Formula	System	Method	Remark	Result
RhSi thermal ALD recipe (dose 1: Rh(acac)3, dose 2: SiH3CH3, substrate: Si-terminated MnP-type RhSi(011), cell axes b < a < c)	doses: 10 Pa for 2 s then 100 Pa for 10 s, with 5 s purges, acac: acetylacetonate	a mean-field microkinetic model on rev-vdW-DF2 (worse than guessing on published processes)	this model missed its lab check; growth from the precursor alone may be false; the model has no sink for the precursor's carbon, so any that stays limits growth; rests on which adsorbates are assumed to crowd each other; the precursor may go on decomposing, so the real window may end far lower; the film may be impure	bottom of the ALD process temperature window, scan of 50–400 °C 400 °C
thermal ALD of Ir on Ir(211) using IrF6 and N2H4	doses: 10 Pa for 2 s then 100 Pa for 10 s, with 5 s purges	a mean-field microkinetic model on optB88-vdW//rev-vdW-DF2 (worse than guessing on published processes)	this model missed its lab check; every site acts as a step edge in the model; near this end, the outcome rests on a by-product's vapour pressure, which is very unsure	bottom of the ALD process temperature window, scan of 50–400 °C 50 °C
thermal ALD of Mo on Mo(110) from Mo(CH2CHCH2)4, then O3	doses: 10 Pa for 2 s then 100 Pa for 10 s, with 5 s purges	a mean-field microkinetic model on optB88-vdW//rev-vdW-DF2 (worse than guessing on published processes)	this model missed its lab check; the precursor already loosens a ligand as it lands; the model has no sink for the precursor's carbon, so any that stays limits growth; saturation is unsure, as dense layers rebuild the surface	bottom of the ALD process temperature window, scan of 50–400 °C 400 °C
thermal Ru ALD (Ru(cymene)(CHD) + H2O) on Ru(0001)	doses: 10 Pa for 2 s then 100 Pa for 10 s, with 5 s purges, chd: 1,3-cyclohexadiene, cymene: p-cymene	a mean-field microkinetic model on optB88-vdW//rev-vdW-DF2 (worse than guessing on published processes)	this model missed its lab check; the model has no sink for the precursor's carbon, so any that stays limits growth	bottom of the ALD process temperature window, scan of 50–400 °C 375 °C
Rh(acac)(CO)2/O3/H2 thermal ALD process for Rh on Rh(211)	doses: 10 Pa for 2 s then 100 Pa for 10 s then 100 Pa for 10 s, with 5 s purges, acac: acetylacetonate	a mean-field microkinetic model on RPBE//rev-vdW-DF2 (worse than guessing on published processes)	this model missed its lab check; every site acts as a step edge in the model; the precursor already loosens a ligand as it lands; the model has no sink for the precursor's carbon, so any that stays limits growth; saturation is unsure, as dense layers rebuild the surface	bottom of the ALD process temperature window, scan of 50–400 °C 75 °C
thermal ALD of IrSi on Si-terminated IrSi(011) (b < a < c setting) using Ir(CH2CHCH2)(CO)3 followed by SiH3N(CH3)2	doses: 10 Pa for 2 s then 100 Pa for 10 s, with 5 s purges	a mean-field microkinetic model on RPBE//rev-vdW-DF2 (worse than guessing on published processes)	this model missed its lab check; growth from the precursor alone may be false; the model has no sink for the precursor's carbon, so any that stays limits growth	bottom of the ALD process temperature window, scan of 50–400 °C 250 °C
thermal ALD of TaSi2 on Si-terminated TaSi2(10-12) using TaBr5 and then SiH4	doses: 10 Pa for 2 s then 100 Pa for 10 s, with 5 s purges	a mean-field microkinetic model on r2SCAN+rVV10//rev-vdW-DF2 (worse than guessing on published processes)	this model missed its lab check; some by-products' volatility is assumed; saturation is unsure, as dense layers rebuild the surface; the window has gaps; a dose's limit may be the assumed depth at some temperatures	bottom of the ALD process temperature window, scan of 50–400 °C 250 °C; upper bound of the ALD temperature window, 50–400 °C scan 400 °C
thermal ALD of RhAl on Al/Rh-terminated RhAl(110) from RhCp(CO)2, then Al(N(CH3)2)3, then H2	doses: 10 Pa for 2 s then 100 Pa for 10 s then 100 Pa for 10 s, with 5 s purges	a mean-field microkinetic model on rev-vdW-DF2 (worse than guessing on published processes)	this model missed its lab check; the model has no sink for the precursor's carbon, so any that stays limits growth; rests on which adsorbates are assumed to crowd each other; the precursor may go on decomposing, so the real window may end far lower; the film may be impure; near this end, the cycles swing, perhaps falsely, and their mean is taken	bottom of the ALD process temperature window, scan of 50–400 °C 225 °C
thermal ALD of CoSi2 on Si-terminated CoSi2(111) from Co(tmeda)Cl2, then SiH3CH3	doses: 10 Pa for 2 s then 100 Pa for 10 s, with 5 s purges, tmeda: tetramethylethylenediamine	a mean-field microkinetic model on optB88-vdW//rev-vdW-DF2 (worse than guessing on published processes)	this model missed its lab check; growth from the precursor alone may be false; the precursor already loosens a ligand as it lands; the model has no sink for the precursor's carbon, so any that stays limits growth; some by-products' volatility is assumed; saturation is unsure, as dense layers rebuild the surface; a dose's limit may be the assumed depth at some temperatures	bottom of the ALD process temperature window, scan of 50–400 °C 275 °C
thermal atomic layer deposition of TiSi2 on the Si-terminated (021) surface of C49-phase TiSi2 (lattice parameters a < c < b) using TiI4 followed by Si2H6	doses: 10 Pa for 2 s then 100 Pa for 10 s, with 5 s purges	a mean-field microkinetic model on rev-vdW-DF2 (worse than guessing on published processes)	this model missed its lab check; some by-products' volatility is assumed	bottom of the ALD process temperature window, scan of 50–400 °C 250 °C; upper bound of the ALD temperature window, 50–400 °C scan 400 °C
thermal ALD of RuSi on Ru/Si-terminated CsCl-type RuSi(110) from Ru(acac)3, then SiHCl3, then H2	doses: 10 Pa for 2 s then 100 Pa for 10 s then 100 Pa for 10 s, with 5 s purges, acac: acetylacetonate	a mean-field microkinetic model on rev-vdW-DF2 (worse than guessing on published processes)	this model missed its lab check; the model has no sink for the precursor's carbon, so any that stays limits growth; some by-products' volatility is assumed; saturation is unsure, as dense layers rebuild the surface; the precursor may go on decomposing, so the real window may end far lower; the film may be impure	bottom of the ALD process temperature window, scan of 50–400 °C 400 °C
NiSi thermal ALD recipe (first pulse: Ni(TMEDA)Cl2, second pulse: SiH2I2, substrate: Ni/Si-terminated NiSi(111))	doses: 10 Pa for 2 s then 100 Pa for 10 s, with 5 s purges, tmeda: tetramethylethylenediamine	a mean-field microkinetic model on rev-vdW-DF2 (worse than guessing on published processes)	this model missed its lab check; growth from the precursor alone may be false; the model has no sink for the precursor's carbon, so any that stays limits growth; some by-products' volatility is assumed; by-products leave only because the model's crowding weakens their binding; a dose's limit may be the assumed depth at some temperatures	bottom of the ALD process temperature window, scan of 50–400 °C 75 °C